Computed values

In experiments on unstrained Bi2O3 (β, tetragonal, P-421c), the band gap is 2.58 eV.
Task: estimate the HSE06@PBE result for Bi2O3 in Fd-3m (+0.5% biaxial strain in the (111) plane).
Answer: computed lowest direct band-gap energy E_dir 4.062 eV

Task: estimate the r²SCAN result for Zn2SeTe in P3m1.
Answer: volume per atom 26 Å^3/atom

Q: What does LDA+SOC give for rock salt hafnium(III) nitride (under biaxial strain of -1.5% in the (001) plane, other dimensions fixed)?
A: The average DOS within approximately ±0.2 eV of the Fermi level is 0.289 states/eV per atom and the Fermi-surface average of v_F is 11.05 10⁵ m/s.

Task: estimate the GGA-PBE result for MgNa₂SnSe₄ in #12.
Answer: computed lowest direct band-gap energy E_dir 0.344 eV

Q: What does GGA-PBE give for Cs₂Pb₂Cl₃Br₃ in #115?
A: The volume per atom is 41 Å^3/atom.

Q: What does vdW-DF2 give for MoVS₃Se in #156 (ε_[1-100] = +1.5%, uniaxial)?
A: The average DOS within approximately ±0.2 eV of the Fermi level is 0.181 states/eV per atom, the spin polarisation near the Fermi level is -51.68 % and the largest local magnetic moment (spin contribution) is 0.936 μB.

Q: What does rigid-ion Morse (force field) give for BST 50/50 in #123 ((100) biaxial strain, ε = -1.2%)?
A: The volume per atom is 12 Å^3/atom.

Task: estimate the r²SCAN+rVV10 result for V₂OTeI₂ in #99 (pressurized to 8 GPa).
Answer: unit-cell parameter a 3.810 Å, c 8.263 Å, mass density 6.912 g/cm³, nearest-neighbor distance averaged over all atoms 2.448 Å, smallest first-neighbour distance of vanadium 1.926 Å and distance from V to its farthest first-shell neighbor 1.926 Å

Task: estimate the PET-OMat-S+D3(BJ) (machine-learned potential) result for Li₃CuO₃ in #136 (under biaxial strain of +3% in the (001) plane, other dimensions fixed).
Answer: E(ε) − E(0) 9.472 meV per atom and mean in-plane normal stress in the tension-positive convention 5.244 GPa

Q: What does PET-OMat-S (machine-learned potential) give for MgZnO₂ in #123 ((100) biaxial strain, ε = -0.75%)?
A: The volume per atom is 10 Å^3/atom.

Q: What does PBEsol0 give for Li₂BiNbO₆ in #146?
A: The computed band gap is 3.4 eV.

Task: estimate the PBE+U result for Pb₃ZrTi₂O₉ in #99 ((001) biaxial strain, ε = +0.75%).
Answer: direction-averaged hole mass m_h (harmonic mean) 0.588 m₀

Q: What does SevenNet-0 (machine-learned potential) give for BaSc₂HfO₆ in #121?
A: The lowest optical phonon frequency at Γ (imaginary shown as negative) is -221.7 1/cm.

Q: What does LDA give for GeAs₂S₂Te₂ in #119?
A: The average DOS within approximately ±0.2 eV of the Fermi level is 0.557 states/eV per atom.

Q: What does r²SCAN give for TiTa₃Mo₄ in #35 ((010) biaxial strain, ε = +1%)?
A: The volume per atom is 17 Å^3/atom.

Task: estimate the PET-MAD-S 1.6 (machine-learned potential) result for α-Si3N4 in P31c (+0.8% uniaxial strain along [11-20]).
Answer: E(ε) − E(0) 0.719 meV per atom and uniaxial stress (+ tensile, − compressive) 2.742 GPa

Q: What does HSE06@PBE give for ZrSi5N8 in I-4?
A: The computed lowest direct band-gap energy E_dir is 4.782 eV.

Q: What does GGA-PBE give for PbGe₃SeSTe₂ in #6?
A: The computed band gap is 0.4 eV.

Q: What does MACE-MPA-0 (machine-learned potential) give for Ir₂Si in #194 (pressurized to 10 GPa)?
A: The volume per atom is 13 Å^3/atom.

Task: estimate the r²SCAN result for Ge₃SiO₈ in #12 (ε_[001] = +1%, uniaxial).
Answer: computed lowest direct band-gap energy E_dir 3.090 eV

Task: estimate the PET-OMAD-S+D3(BJ) (machine-learned potential) result for W₃MoS₆Te₂ in #6.
Answer: lowest optical phonon frequency at Γ (imaginary shown as negative) 26.57 1/cm

Task: estimate the GGA-PBEsol result for Fe2CoPt in Pmmm.
Answer: mass density 12.49 g/cm³, nearest-neighbor distance averaged over all atoms 2.495 Å, unit-cell parameter a 2.628 Å, unit cell dimension b 3.539 Å, c 5.228 Å and ⟨d_NN⟩ (Pt site, 12-fold coordination) 2.615 Å

Task: estimate the PET-OMAD-S (machine-learned potential) result for Ti₂HfCN₂ in #44 (ε_[100] = +1%, uniaxial).
Answer: E(ε) − E(0) 1.320 meV per atom and uniaxial stress (+ tensile, − compressive) 4.127 GPa

Q: What does LDA give for WSTe in P-3m1 (P-3m1 order with 15% unlike pairs)?
A: The computed band gap is 0.0 eV.